At the HSE06 level, AuAgS4 (P2/c, No. 13) shows a theoretical widest gap near the Fermi level of 1.050 eV and a theoretical gap between filled and empty levels of 1.050 eV.

At the HSE06 level, the (001) surface of V2MnPd8 (C2/m) (11.7 Å film) shows a largest spin moment on one atom of 4.475 μB.

According to r2SCAN, aluminium vanadate (C2/m, No. 12) (remark: doubtful) has a mean electron mass of 2.91 m_e.

At the LDA level, O on the F site (site 1 of 3) in CaPdF5 (C2/c, No. 15) (10% O doping) shows a theoretical widest gap near the Fermi level of 2.814 eV and a theoretical gap between filled and empty levels of 0.205 eV.

At the r2SCAN level, Cd on the Ga site in CaAg2Ga2 (I4/mmm, No. 139) (substitution level 1/18) shows a substitution energy of 0.48 eV.

According to TASK, an atomically thin sheet of TaO2I (Cmcm, No. 63) (2-layer) has an ionization energy of 5.84 eV.

At the PBEsol level, neutral Co on the Y site in Y2CoNiO6 (R-3, No. 148) (simulation box of 40 atoms) (remark: doubtful: the moment doesn't fit the electron count, so bands are partly filled on this k-mesh) shows a density of states within about 0.4 eV of the Fermi level of 0.511 states/eV per atom, a spin polarisation near the Fermi level of -11.27 %, a net spin moment of the cell of 7.598 μB and a largest spin moment on one atom of 0.875 μB.

At the PBEsol+D3 level, Pb on the P site (4-fold site) in Sr2Zn2P3 (P-1, No. 2) (substitution level 1/12) shows a theoretical gap between filled and empty levels of 0.000 eV.

According to PBEsol, a neutral Te vacancy (next to 1 Cr and 3 Cu) in BaCuCrTe3 (P21/m, No. 11) (24-atom supercell, referenced to the pure elements) has a defect formation energy of 2.48 eV.

At the PET-OMat-S (machine-learned potential) level, MnReFe4Al6 (C2/m, No. 12) shows an elastic Debye temperature of 409.4 K.

According to PBEsol, O on the P site in ZrFe4P2 (P42/mnm, No. 136) (substitution level 1/8) has a lattice constant a of 6.803 Å, a lattice constant c of 3.512 Å, a mean distance from the doped site to its 6 nearest neighbours of 2.257 Å and a change in volume per atom of -0.172 %.

At the vdW-DF3-opt1 level, an atomically thin sheet of Sn4GeS5Se5 (Cm, No. 8) (1-layer-thick film) (remark: doubtful: it includes the strain energy of another functional's geometry) shows an energy of formation of -0.29 eV/atom.